When interstitial ruthenium in Si (charge +1, spin 1/2, about D2d symmetry, nucleus: Si with 4 Si at 2.35 to 2.36 Å, 4.53 Å from the atom with the most spin, mean of 4 alike) is calculated with PBEsol on HSE06 geometries, the net spin on the atom (in its Voronoi cell) is 0.017 electrons. We ran transition-state theory on rev-vdW-DF2//r2SCAN+rVV10 on the reaction Ru(tmm)(CO)3 → Ru(tmm)(CO)2* + CO* (Ru(tmm)(CO)3 = tricarbonyl(trimethylenemethane)ruthenium) at a full inhibitor layer of 1-hexyne (bound by BuCCH → C6H9* + ½ H2; 6.3 per nm²) on bare Ru(0001) (1.57 nm² cell, gas at 10 Pa) (remark: not checked against measurements; from a constrained structure, not a true saddle; with estimated vibrations) and found that its Arrhenius activation energy of the reaction from the adsorbed state (250 °C) is 8.12 eV, its log10 of the rate constant of the reaction from the adsorbed state in s⁻¹ (250 °C) is -65.8 and its log10 of the reaction probability per collision (250 °C) is -81.4. We ran r2SCAN+rVV10 on the reaction SiH4(g) + Cl* → H* + SiH3Cl(g) (exchange with a surface group; the two bonds swap partners) at a surface Ge atom on Ge(001)-(2×1):Cl (2.56 nm² simulation cell) and found that its length of the new H-Ge bond in the product is 1.53 Å. When MoO2Cl2 adsorbed on a full inhibitor layer of dichlorodimethylsilane (bound by SiMe2Cl2 + H* → SiC2H6Cl* + HCl; 2.8 per nm²) on amorphous SiO<sub>2</sub> surface with an OH density of 4.1 nm⁻² (lateral cell area 1.45 nm², under 10 Pa of gas) is calculated with transition-state theory on optB88-vdW//r2SCAN+rVV10 (remark: not checked against measurements; one patch of a glass that a learned potential made; the slab has a lower form; with estimated vibrations), the log10 of the equilibrium fractional coverage by the intact molecule, ignoring reactions (400 °C) is -9.2. When the F-for-O substitution in amorphous In-Zn oxide with 1 In to every 3 Zn (at an O site with original bond lengths of 1.95, 1.98 and 2.01 Å (Zn–O) and 2.22 Å (In–O)) is calculated with HSE06 (relaxed in HSE06) (remark: a learned potential made the glass; not checked against measurements; one site in one model), the reaction energy of filling the O vacancy (negative if favourable) (from ½F2, charge 0 when empty and +1 when filled, Fermi level at the conduction band minimum) is -4.41 eV. We ran r2SCAN-D4//ωB97X-D3(BJ) on the gas-phase dissociative electron attachment e⁻ + SeCl(NH2) → Se(NH2)⁻ + Cl (remark: not checked against measurements) and found that its thermochemical threshold energy at 0 K is 1.33 eV. We ran LAK ΔSCF on r2SCAN geometries on a Hf atom (bonded to 4 O at 1.93 to 2.28 Å and 1 C at 2.38 Å; 2.5 Å into the monoclinic HfO2(001) from the electrode's outer plane) in a stack of monoclinic-phase HfO<sub>2</sub>(001) capacitor with TaC(001) electrodes (remark: atoms' shifts narrowly missed their lab check; one small model of the interface; a final state screened by an electron from the metal, up to 1 eV under the poorly screened one; the oxide's binding energies are probably too high) and found that its difference of the Hf 4f binding energy from that of gaseous HfF4 (the solid's counted from the Fermi level, and the gas's from the vacuum level) is -8.65 eV. We ran PBEsol ΔSCF on r2SCAN geometries on an oxygen self-interstitial in cubic Y<sub>2</sub>O<sub>3</sub> (charge -2, atom: O with 4 Y at 2.22 Å and 6 O at 2.63 to 2.68 Å, part of the defect) (remark: such values missed their lab check) and found that its core-level O 1s binding-energy shift (relative to the perfect crystal) is -1.33 eV. We ran HSE06-D3//r2SCAN+rVV10 on adsorbed HF on an unsupported WS<sub>2</sub> monolayer (molecularly adsorbed at 0.72 per nm²) (remark: not checked against measurements) and found that its adsorption energy (negative if bound) is -0.16 eV. When an O atom (of a hydroxyl; neighbours Zn at 2.05 Å (which has 5 O), In at 2.21 Å (5 O), In at 2.37 Å (6 O); H at 0.981 Å; 0.98 Å from the defect) at interstitial H (charge +1; as a hydroxyl; nearest metals In at 2.6 Å, In at 2.6 Å, Zn at 2.8 Å, In at 2.8 Å and Zn at 3.0 Å) in reduced-density amorphous InGaZnO<sub>4</sub> (ρ = 4.75 g cm⁻³) is calculated with r2SCAN ΔSCF (remark: a learned potential made the glass; without the cell's charged background, about 0.2 eV higher per unit of positive charge), the core-level O 1s binding-energy shift (relative to its element's mean in the defect-free film) is 1.24 eV. When the reaction Mo(NtBu)2(NMe2)2 → Mo(NtBu)2(NMe2)* + NMe2* (Mo(NtBu)2(NMe2)2 = bis(tert-butylimido)bis(dimethylamido)molybdenum) on amorphous TiO<sub>2</sub> surface with an OH density of 4.1 nm⁻² (1.46 nm² periodic slab model) is calculated with rev-vdW-DF2//r2SCAN+rVV10 (remark: not checked against measurements; one patch of a glass that a learned potential made), the reaction energy (from the separated reactants to the adsorbed products) is -1.15 eV. We ran ωB97M-V//ωB97X-D3(BJ) on the removal of one neutral iodine atom from a free, rearranged BBrI<sub>2</sub>⁺ ion to leave BBrI⁺ (remark: not checked against measurements) and found that its dissociation energy at 0 K is 0.89 eV.